Q: What does PBE give for orthorhombic WHfSbP (space group Imm2)?
A: The mean Fermi velocity is 4.255 10⁵ m/s.